| Crystal | Space group | Case | Theory | Remark | Result |
|---|---|---|---|---|---|
| gaseous GaMe(OiPr) | - | name: isopropoxo(methyl)gallium | G0W0@ωB97X-D3(BJ)//ωB97X-D3(BJ) | not checked against measurements | binding energy of occupied level 1 (counted from the highest, with levels of like energy grouped) 7.5 eV; binding energy of occupied level 2 (counted from the highest, with levels of like energy grouped) 10.0 eV; binding energy of occupied level 3 (counted from the highest, with levels of like energy grouped) 10.0 eV; binding energy of occupied level 4 (counted from the highest, with levels of like energy grouped) 10.6 eV; binding energy of occupied level 5 (counted from the highest, with levels of like energy grouped) 11.3 eV; binding energy of occupied level 6 (counted from the highest, with levels of like energy grouped) 12.0 eV |
| a single Pd adatom at a close-packed step of Mo(110) | - | - | transition-state theory on RPBE with r2SCAN+rVV10's prefactor | the same calculation in r2SCAN+rVV10 missed its lab check on barriers | rate per path of descending the step by a hop (25 °C) 15 s⁻¹; rate per path of descending the step by a hop (100 °C) 2400 s⁻¹; rate per path of descending the step by a hop (250 °C) 800000 s⁻¹; rate per path of descending the step by a hop (400 °C) 2e+07 s⁻¹ |
| a free-standing (100) film of 6 cation layers cut from β (C2/m) Ga2O3 | - | indexed on a 12.2 × 3.0 × 5.8 Å cell, 2×1 cell, bare, doped with 1 Al for Ga per 35 Å² cell, dopants in the second cation layer | one-shot HSE06 on r2SCAN+rVV10 orbitals and geometries | not checked against measurements | solution energy (taking up corundum and giving off β-Ga2O3) 0.099 eV per Al |
| Ag | Fm-3m | free-standing 1.19 nm thick (111) film, 5 atomic layers, with 6.9 O atoms/nm² adsorbed in an ordered layer on the top face | PBEsol on rescaled r2SCAN geometries | - | largest atomic magnetic moment 0.30 μB; lowest atomic magnetic moment (negative if opposed to the largest) 0.00 μB; net sum of the atomic magnetic moments (per 11-atom cell) 0.42 μB |
| cleavage of the Ge–O bond by HCl in water for the Ge(SiH3)3-OH cluster model of SiGe | - | 3 more waters included explicitly, 1 mol dm⁻³ etchant with its components already associated, proceeds associatively | LC-ωPBE-D3(BJ)/SMD//B3LYP-D4 | this method missed its lab check | Gibbs energy barrier at 25 °C (largest rise from the reactants or any minimum reached first) 24.4 kJ/mol; log10 of the Eyring rate per bond in s⁻¹ (25 °C, 1 mol/L of preassociated etchant) 8.5 |
| Si2N2O (amorphous, surface groups per nm²: 1.7 NH2, 3.4 OH, 3.4 NH) | - | etch step (*NH)2(*O)Si(OH) + HF(g) + NH3(g) → (*NH)2SiF(OH) + *OH + NH3(g) (HF breaking the Si-O back bond, with NH3 as the proton's relay), Si center, neighbors before reaction O (1.62 Å), O (1.66 Å), N (1.70 Å) and N (1.73 Å), scission of the 1.66 Å bond, 1.18 nm² cell | r2SCAN+rVV10 | not checked against measurements; a proton is already shared or passed in the adsorbed state; one patch of a glass that a learned potential made; one site of one small amorphous model; the surface is metastable, as it has a lower form | co-adsorption energy of both molecules before reaction (negative if bound) -1.86 eV |
| amorphous oxide with a metal composition of In:Ga:Zn = 5:1:3 | - | O atom (bonded to 3 In; 3.23 Å from the defect) at an O vacancy with one H 2.4 Å away (charge -1; as H on metal; the missing O was bonded to 2 In, 1 Ga and 1 Zn; the metals nearest to the vacant site are In at 1.5 Å, In at 1.8 Å, Zn at 2.6 Å, Ga at 2.9 Å and Zn at 3.7 Å) | DFT-r2SCAN | not checked against measurements; a learned potential made the glass; it may ionize in a larger cell; metals trap two of the electrons, and in HSE06 such forms are almost never as stable as charge +1; without the cell's charged background, about 0.2 eV higher per unit of positive charge; with the core hole its sign may differ | initial-state O 1s binding-energy shift (relative to its element's mean in the defect-free film) -0.67 eV; initial-state O 1s binding-energy shift (relative to the same atom without the defect) -0.26 eV |
| orthorhombic-phase (100) Hf0.5Zr0.5O2 on top of a-SiO2 | - | Zr atom (bonded to 6 O at 2.07 to 2.59 Å; 2.0 Å from the defect's centre; 6.1 Å into the orthorhombic Hf0.5Zr0.5O2 from the interface) at an O vacancy (charge -2; 4.5 Å into the orthorhombic Hf0.5Zr0.5O2 from the interface) in a stack | HSE06 ΔSCF | atoms' shifts narrowly missed their lab check; one small model of the interface; the alloy is an ordered stand-in | core-level Zr 3d binding-energy shift (relative to the same atom without the defect) -2.62 eV |
| o-ZrO2 (Pca2₁, polar) with 3.12% of O sites vacant and uncompensated | - | biaxially strained (-2%) (001) film, Zr32O62 cell, single-domain reversal with O anions crossing the cation planes, through the Pbcm structure | r2SCAN+rVV10 | - | volume per cation site (at the transition state) 32.32 Å³; calculated band gap (at the transition state) 1.89 eV |
| a bilayer of GaSe-type GaInS2 (S-In-Ga-S from the bottom) on GaSe in AbbA CaaC stacking | - | sites lettered from the bottom, anions in capitals, strained to a common lattice | DFT (LDA) | not checked against measurements | energy relative to AbbA BccB stacking -2.42 meV per unit cell; interlayer spacing between the facing atomic planes 2.969 Å; electrostatic potential step (vacuum above minus below) 293.4 mV; interlayer shear mode of rigid layers 15.4 cm-1; interlayer breathing mode of rigid layers 27.4 cm-1 |
| monoclinic ZrO2 | P21/c | C on O's site next to Ti on Zr's site, in its lowest form at each charge | DFT-HSE06 | its two charges lie on unlike sites or axes; not checked against measurements | transition level above the valence band top at a hydrostatic volume change of -1.5% (+2/-2) 3.275 eV; transition level above the valence band top at a hydrostatic volume change of +1.5% (+2/-2) 3.229 eV; transition level above the valence band top at -2% biaxial strain in the (001) plane (+2/-2) 3.364 eV; transition level above the valence band top at +2% biaxial strain in the (001) plane (+2/-2) 3.198 eV; transition level above the valence band top at -1% strain under uniaxial stress along [100] (+2/-2) 3.270 eV; transition level above the valence band top at +1% strain under uniaxial stress along [100] (+2/-2) 3.222 eV |
| free-standing HfO2 slab (parent phase: polar orthorhombic Pca21, orientation: (001), cation layers: 6) | - | P along c, 1×2 supercell, 2 × (OH⁻ on the P+ face, H⁺ on the P− face), 1 Al_Hf and 1 F_O per 52 Å² cell, dopants in the central layers | r2SCAN+rVV10 | not checked against measurements; includes a rearrangement of a face | solution energy (taking up corundum and HF and giving off monoclinic HfO2 and H2O) -0.352 eV per Al |
| diamond (carbon) | - | Be–S defect pair (BeC–SC), -1 charge state, S = 1/2, symmetry close to Cs | DFT-HSE06 | - | net spin on all the Be atoms 0.01 electrons; net spin on all the C atoms 0.71 electrons; net spin on all the S atoms 0.28 electrons |
| CoSi2 | Fm-3m | randomly placed Ar atoms on Co sites, 5.8 per 100 lattice sites, or 17% of the Co sites | r2SCAN on PBEsol geometries | the lattice partly rebuilt itself on relaxing; a cell changed shape, which a film might not allow | density of states at the Fermi level 0.25 states/(eV atom) |
| ordered Hf0.5Zr0.5O2 | Pc | Pt substituting for Hf (PtHf), ferroelectric orthorhombic phase with alternating (001) planes of Hf and Zr, q = -1, S = 1/2, near-C1 symmetry | r2SCAN on HSE06 geometries | - | net spin on all the Hf atoms 0.00 electrons; net spin on all the O atoms 0.35 electrons; net spin on all the Pt atoms 0.64 electrons; net spin on all the Zr atoms 0.01 electrons |
| IGZO (InGaZnO4) | P2/m | Li–Sn defect pair (LiZn–SnGa), Ga and Zn ordered in rows, charge +1, spin 1/2, about C1 symmetry, nucleus: Ga with 5 O at 1.85 to 2.12 Å, 1.97 Å from the atom with the most spin | PBEsol on HSE06 geometries | - | quadrupole coupling eQVzz/h of ⁶⁹Ga 15.2 MHz; net spin on the atom (in its Voronoi cell) -0.006 electrons |
| a-HfO2 with F coverage of 6.7 nm⁻² | - | Ti atom (bonded to 4 Cl, and to O and F of the surface) of intact adsorbed TiCl4, adsorbate coverage of 0.84 per nm² | HSE06 ΔSCF on r2SCAN+rVV10 geometries | its lab check passed, but had no case like this; one small patch, and a learned potential made the glass; the surface is metastable, as it has a lower form; its calibration, in a metal, may not carry over; a bond of the surface opens; less sure, as electrons probably drifted into a level that the hole pulls down; less sure for a transition metal in a compound | core-level Ti 2p3/2 binding energy (from the vacuum level of the adsorbate-free surface, calibrated to one measured line) 463.76 eV |
| α-cristobalite SiO2(101) with 4.9 single silanols per nm² | - | reaction O-WCl5* + NH3 → O-WCl4(NH2)* + HCl (co-reactant's ligand exchange; following O-H* + WCl6 → O-WCl5* + HCl; the grafted W is bonded to one O of the surface), 1.63 nm² cell | transition-state theory on rev-vdW-DF2//r2SCAN+rVV10 | r2SCAN+rVV10 missed its lab check on barriers | log10 of the rate of crossing the barrier in s⁻¹ (from the gas at 1 Torr, per free site, 100 °C) -3.7; log10 of the rate of crossing the barrier in s⁻¹ (from the gas at 1 Torr, per free site, 200 °C) -2.3; log10 of the rate of crossing the barrier in s⁻¹ (from the gas at 1 Torr, per free site, 300 °C) -1.4; log10 of the rate of crossing the barrier in s⁻¹ (from the gas at 1 Torr, per free site, 400 °C) -0.8; log10 of the rate constant of crossing the barrier in s⁻¹ (from the adsorbed state, 100 °C) -2.4; log10 of the rate constant of crossing the barrier in s⁻¹ (from the adsorbed state, 200 °C) 0.7 |
| clean Ru(0001) | - | band of the skeletal bend at CH bonded to two C and Ru (mixed with the bend of CH bonded to two C and Ru; the highest in wavenumber of 4 such; 2 modes per cell) at the reacting site after the step RuCp2 → C10H9Ru* + H* (RuCp2 dissociates at a C-H bond of a ring), cell area 1.0 nm² | rev-vdW-DF2 | not checked against measurements; the product may have lower forms | infrared intensity (per cell, field normal to the surface) 0.0 km/mol |
| gas-phase dissociative electron attachment e⁻ + NiH(dmamp) → Ni(dmamp) + H⁻ | - | dmamp: 1-dimethylamino-2-methyl-2-propoxo | r2SCAN-D4//ωB97X-D3(BJ) | not checked against measurements | thermochemical threshold energy at 0 K 2.32 eV |
| gaseous Sn(SiH3)2 | - | name: bis(silyl)tin | binary-encounter-Bethe (BEB) theory on G0W0 levels//ωB97X-D3(BJ) | not checked against measurements | electron-impact ionization rate coefficient (Maxwellian electrons, kT = 2 eV) 1.1e-15 m³/s; electron-impact ionization rate coefficient (Maxwellian electrons, kT = 3 eV) 6.6e-15 m³/s; electron-impact ionization rate coefficient (Maxwellian electrons, kT = 5 eV) 3.4e-14 m³/s; electron-impact ionization rate coefficient (Maxwellian electrons, kT = 10 eV) 1.4e-13 m³/s |
| inward oxygen diffusion at IrSi(011) (Si-terminated) | - | cell convention b < a < c, the least tightly bound atom in a 5.1 O/nm² overlayer (4 per cell), the others kept adsorbed, most stable site on the surface → most stable site with depth d ≤ 2.15 Å | rev-vdW-DF2 | not checked against measurements; the layer reconstructs the surface, and other reconstructions may be lower; metastable, as a structure with a displaced host atom lies lower; a whole plane shifted sideways, so it may depend on the slab's size; the saddle leads to a state with another adatom moved | overall barrier (without zero-point energy) 1.30 eV |
| aqueous etching reaction in which HF acts with HCl to split the Si–N bond of Si(OH)3-NHSi(OH)3 (a model cluster for Si3N4) | - | 3 more waters included explicitly, 1 mol dm⁻³ etchant with its components already associated, proceeds associatively | r2SCAN-D4/SMD//B3LYP-D4 | this method missed its lab check | Gibbs energy of the reactant complex relative to the separated reactants (25 °C) 1.4 kJ/mol; Gibbs energy of the first transition state relative to the separated reactants (Si-F forms and H transfer, 25 °C) 8.9 kJ/mol; Gibbs energy of the intermediate relative to the separated reactants (adduct, 25 °C) -33.2 kJ/mol; Gibbs energy of the second transition state relative to the separated reactants (Si-N breaks, 25 °C) -23.2 kJ/mol; Gibbs energy of the product complex relative to the separated reactants (25 °C) -83.1 kJ/mol |
| scandium and phosphorus co-doped tetragonal-phase Hf0.5Zr0.5O2 (P42/nmc), at 9.38% and 9.38% of cation sites, respectively | - | 0 GPa, Hf13Zr13Sc3P3O64 quasirandom supercell, single configuration | DFT (LDA) | not checked against measurements; the tetragonal cell is distorted, and is tetragonal only on average | shortest edge of the pseudocubic cell 4.984 Å; middle edge of the pseudocubic cell 5.059 Å; longest edge of the pseudocubic cell 5.104 Å |